First-principles data

| Formula | Symmetry | Case | Method | Result |
|---|---|---|---|---|
| InBPAs | No. 25 | - | DFT (LDA) | electronic DOS in a window of about ±0.2 eV centered on the Fermi energy 0.061 states/eV per atom |
| Ag$_2$HgGeSe$_3$Te | No. 8 | at 1 GPa | DFT (r2SCAN) | atomic volume 27.2 Å³ per atom |
| BaAsF | No. 63 | - | PET-MAD-S 1.6 (machine-learned potential) | lowest optical phonon frequency at Γ (imaginary shown as negative) 71.27 cm^-1 |
| ZrTiGe | P-62m | - | DFT-PBEsol | stiffness matrix element C33 196.3 GPa; stiffness matrix element C44 102.9 GPa; Hill-averaged Poisson ratio 0.251; longitudinal sound speed in the polycrystalline material 6.184 km s⁻¹; transverse acoustic velocity v$_T$ in polycrystalline form 3.565 km s⁻¹; elastic-constant Debye temperature T$_D$ 452.6 K |